Calculations on a 4-atom Re cluster on monolayer 1T-PtSe2 (lowest flat-lying form) with r2SCAN+rVV10 yield a shortest Re-Re distance within the cluster of 2.30 Å, a shortest distance to a surface Se atom of 2.44 Å, a net Bader charge on the cluster of 0.86 e, a net Hirshfeld spin moment on the cluster of 2.7 μB and an adhesion energy against the free cluster frozen in this shape (positive if bound) of 4.95 eV.
Calculations on a 5-atom rhenium cluster supported on bare β-Si₃N₄(0001) (lowest in energy among the heaped or upright isomers) with r2SCAN+rVV10 (remark: the surface is metastable, as it has a lower form) yield a shortest Re-Re distance within the cluster of 2.21 Å, a shortest distance to a surface N atom of 1.94 Å, a net Bader charge on the cluster of 1.63 e, a net Hirshfeld spin moment on the cluster of 2.9 μB and an adhesion energy against the free cluster frozen in this shape (positive if bound) of 17.30 eV.